DFT results

formula & space group & case & functional & calculated E_gap [eV] \\
\hline
ZrTiSe2S2 & P2/m & ε_biax = +1.5% in the (100) plane & optB88-vdW & 0.3 \\
SrCa2In2As4 & P-1 & P-1 site ordering & DFT-HSE06 & 0.9 \\